Compound  Space group  Case  Method  Remark  Result
F-43m BP with [Te_P] = 1.3×10²¹ cm⁻³ (3.12% of P sites)  -  periodically doped with neutral impurities, r2SCAN cell parameters from before doping, excluding SOC  HSE06 on r²SCAN geometries  this method missed its lab check  optical effective mass (undoped host with as many electrons in rigid bands) 0.410 m_e; unscreened plasma energy (undoped host with as many electrons in rigid bands) 2.12 eV
aqueous etch step in which water, assisted by H₃PO₄, cleaves the Si-Si bond of the Si cluster model Si(SiH₃)₃-SiH₃  -  plus 3 explicit H2O, etchant conc. 1 M, proceeding associatively  r²SCAN-D4/SMD//B3LYP-D4  this method missed its lab check  Gibbs energy of the reactant complex relative to the separated reactants (25 °C) 28.0 kJ/mol; Gibbs energy of the first intermediate relative to the separated reactants (adduct, 25 °C) 153.2 kJ/mol; Gibbs energy of the second transition state relative to the separated reactants (Si-Si breaks, 25 °C) 164.9 kJ/mol; Gibbs energy of the second intermediate relative to the separated reactants (with the bond broken and a new group on the center, 25 °C) 150.9 kJ/mol; Gibbs energy of the product complex relative to the separated reactants (25 °C) -1.0 kJ/mol
zinc-blende SiGe  -  Co incorporated on the Si sublattice, an ordered alloy, charge -2, spin 3/2, about Td symmetry, nucleus: Si with 4 Ge at 2.40 to 2.41 Å, 5.53 Å from the atom with the most spin, mean of 6 alike  HSE06 hybrid DFT  -  net spin on the atom (in its Voronoi cell) 0.001 electrons
Hf₀.₅Zr₀.₅O₂ (Pca2₁) doped with Ce at 12.5% of the cation sublattice  -  (001) film, 0% biaxial strain, Hf₁₄Zr₁₄Ce₄O₆₄ SQS cell, homogeneous polarization switching via Pbcm with O crossing the cation planes  GGA-PBEsol  not checked against measurements  switching barrier 151.5 meV per formula unit; energy of the reversed state relative to the start, with the dopants left in place 0.1 meV per formula unit; spontaneous polarization (half the charge switched along c) 71.4 μC/cm²
monoclinic ZrO₂  -  N incorporated on the O sublattice neighboring Si incorporated on the Zr sublattice, charge -1, at a 4-fold site of O, C1 symmetry, local vibrational mode: the 3rd highest of 3, shared by the defect's Si and N  HSE06 at r²SCAN's lattice  its lab check passed, but had no case like this; may lie within the host's longitudinal optical band  harmonic wavenumber 833 cm-1
ZrO₂ in the tetragonal P42/nmc phase with 3.12% germanium and 3.12% cerium substitution on the cation sublattice  -  fully relaxed Zr₃₀GeCeO₆₄ supercell, one special quasi-random structure  r²SCAN+rVV10  -  mean Born effective charge of Ge 3.86 e; mean Born effective charge of Zr 5.46 e; mean Born effective charge of Ce 5.38 e; mean Born effective charge of O -2.70 e
GaAlSb₂  P4̄m2, no. 115  Gd incorporated on the Ga sublattice, atomically ordered alloy  HSE06 hybrid DFT  -  distance from the Gd atom to its nearest neighbour, Sb (charge 0) 2.95 Å; displacement of the Gd atom from the lattice site (charge 0) 0.09 Å
dissociation of adsorbed HCOOH to adsorbed HCOO and H on Ir(111) with 1.9 preadsorbed acetylacetonate ligands per nm²  -  1.61 nm² cell, acac: acetylacetonate  optB88-vdW//rev-vdW-DF2  not checked against measurements  reaction energy (each species adsorbed separately) -0.65 eV
amorphous In-Ga-Zn oxide (In:Ga:Zn = 3:1:1)  -  O atom (bonded to 1 In, 1 Ga and 2 Zn at 1.90 to 2.20 Å), defect-free, quenched sample 5  r²SCAN with semicore states  such values missed their lab check; a learned potential made the glass  quadrupole coupling C_Q of ¹⁷O -1.46 MHz
Si(111), with one OH on each top Si atom  -  ordered monolayer of the silanetriol C8H20O3Si (O-H* + R-Si(OH)3 → O-Si(OH)2R* + H2O, R = octyl), 3.91 molecules per square nanometre, with 2 in the computational cell  rev-vdW-DF2  not checked against measurements; the silanes aren't cross-linked  reaction energy per molecule (from the uncoated surface and the gas, negative if favourable) -1.45 eV; reaction energy per area (from the uncoated surface and the gas, negative if favourable) -5.7 eV/nm²
rutile GeO₂  P4₂/mnm, no. 136  vacancy on O's site, neutral, defect concentration 1 × 10²⁰ cm⁻³  PBEsol (partly with r²SCAN force constants) + T-matrix and Boltzmann transport  the same calculation in r2SCAN missed its lab check; a lower structure may have been missed; this charge state may not be the stable one  lattice thermal conductivity at 300 K (perpendicular to c) 25.1 W/(m K); lattice thermal conductivity at 300 K (along c) 41.6 W/(m K)
alpha-Al2O3  R-3c  C on Al's site, neutral, 1 unpaired electron, C relaxed off the site  r²SCAN + T-matrix  not checked against measurements; leaves out scattering by the defect's spin or reorientation  lowest resonant phonon-scattering frequency (sharp or broad, from the scattering phase shifts) 8.7 THz
In_6 on clean rutile TiO₂(110)  -  most stable configuration found, no reaction with the surface  HSE06+D3(BJ)//r²SCAN+rVV10  the same calculation in r2SCAN+rVV10 missed its lab check; a larger cell may hold a lower, longer shape; the program warned about an electronic state; depends on the slab's thickness; the flat form isn't level  binding energy per atom against isolated adatoms (positive if bound) -0.23 eV; binding energy per atom against free atoms (positive if bound) 2.16 eV; energy to split into adsorbed clusters of 4 and 2 atoms -0.70 eV
gas-phase ion-pair formation e⁻ + MoO2(NMe2)2 → MoO2(NMe2)⁻ + NMe2⁺ (rearranged) + e⁻  -  -  ωB97M-V//ωB97X-D3(BJ)  not checked against measurements; far from the other functionals  thermochemical threshold energy at 0 K 7.38 eV
single Nb adatom at a close-packed step of Ag(100)  -  -  r²SCAN+rVV10  the adatom is metastable, as it's lower once it enters or rearranges the surface  distance to the nearest Ag atom (at the step's foot) 2.82 Å; Bader charge (at the step's foot) 0.68 e; magnitude of its Hirshfeld spin moment (at the step's foot) 3.07 μB
Nb  -  substitutional Ta dopant  r2SCAN meta-GGA  the same calculation in PBEsol missed its lab check  isotropic principal value of the elastic dipole (positive if it expands the crystal) 0.0 eV
NiAl  Pm-3m  Cu-O pair (Cu on Ni's site and O off-centre on a vacant Ni site), CsCl type structure, 108-site supercell  PBEsol on rescaled r²SCAN geometries  not checked against measurements; may include binding to the vacancy beside O; only an order of magnitude, with no vibrational entropy  log10 of the equilibrium pairing constant (the pairs' concentration over the product of the lone atoms', all per host atom, in dilute solution at 100 °C) 1.6; log10 of the equilibrium pairing constant (the pairs' concentration over the product of the lone atoms', all per host atom, in dilute solution at 400 °C) 1.5
hydroxylated bixbyite Y2O3(111), with 3.1 bridging OH per nm², after adsorbing 3.1 HCl per nm²  -  1.94 nm² cell  r²SCAN+rVV10  a rebuilt layer, which a real surface needn't reach  mean Bader charge before the modification (surface O bonded to 1 H of the added atoms) -1.47 e; mean Bader charge after the modification (surface O bonded to 1 H of the added atoms) -1.36 e; mean length of the intact back bonds to Y before the modification (surface O bonded to 1 H of the added atoms) 2.227 Å; mean length of the intact back bonds to Y after the modification (surface O bonded to 1 H of the added atoms) 2.426 Å
HCOOH adsorbed on the (111) face of rhodium after preadsorption of 1.9 C5H4CH3 groups per nm²  -  1.57 nm² surface supercell  optB88-vdW//rev-vdW-DF2  the same calculation in rev-vdW-DF2 missed its lab check on clean surfaces  adsorption energy (negative if bound) -0.69 eV
(0001)-oriented hexagonal La₂O₃ with a hydroxylated surface carrying 10.0 OH sites per nm²  -  adsorbed product of the step O-Zr(NMe2)3* + H2O → O-Zr(NMe2)2(OH)* + HNMe2 (earlier: Zr(NMe2)4 binds at O-H and loses NMe2 as HNMe2), at a coverage of 0.83/nm²  r²SCAN on r²SCAN+rVV10 geometries  one of several forms of this termination; the surface is metastable, as it has a lower form; the product may have lower forms  shift of the vacuum level by the adsorbate (relative to the adsorbate-free surface) 0.75 eV
non-crystalline In–Ga–Zn oxide with [In]:[Ga]:[Zn] = 1:4:1  -  Ga atom (bonded to 5 O; to 4 O without the defect; 3.46 Å from the defect) at an O vacancy holding two H (charge 0; as two H on metals; the missing O was bonded to 1 In, 1 Ga and 1 Zn; nearest metals Ga at 1.7 Å, Zn at 2.1 Å, In at 2.3 Å, Ga at 3.3 Å and Ga at 3.7 Å)  HSE06 on r²SCAN geometries  such values missed their lab check; a learned potential made the glass  quadrupole coupling C_Q of ⁷¹Ga -22.9 MHz
indium gallium oxide (amorphous, 1 In per 1 Ga)  -  O atom (neighbours Ga at 1.84 Å (which has 4 O), In at 2.11 Å (3 O), In at 2.13 Å (5 O); 1.97 Å from the defect) at an O vacancy with one H 3.4 Å away (charge -1; as H on metal; the missing O was bonded to 3 In and 1 Ga; the metals nearest to the vacant site are In at 1.5 Å, In at 2.0 Å, Ga at 2.2 Å, In at 3.3 Å and Ga at 3.6 Å)  r²SCAN ΔSCF  not checked against measurements; a learned potential made the glass; metals trap two of the electrons, and in HSE06 such forms are almost never as stable as charge +1; without the cell's charged background, about 0.2 eV higher per unit of positive charge  core-level O 1s binding-energy shift (relative to its element's mean in the defect-free film) -0.28 eV
α-cristobalite SiO2(101) with 4.9 single silanols per nm²  -  Hf atom (in a molecule with no bond to the surface; bonded to 12 C) of intact adsorbed HfCp2Me2, coverage 0.61 per nm²  PBEsol ΔSCF on r²SCAN+rVV10 geometries  its lab check passed, but had no case like this; its calibration, in a metal, may not carry over; less sure for a transition metal in a compound  core-level Hf 4f7/2 binding energy (from the vacuum level of the adsorbate-free surface, calibrated to one measured line) 20.55 eV
ZrN  Fm3̄m, no. 225  randomly placed W atoms on Zr sites, 2.9 defects per 100 lattice sites, i.e. 6% of the Zr sublattice  r²SCAN on PBEsol geometries  -  density of states at the Fermi level 0.31 states/(eV atom)